compound, case, functional, remark, minimum-energy charge state q [e]
an extra Cs atom in hydrogenated amorphous silicon nitride (SiN:H) with 20% H, Fermi level at mid-gap, HSE06 on r2SCAN geometries, not checked against measurements; the glass is a bond-switching model; the guest binds to a flaw of the glass in some cells, 1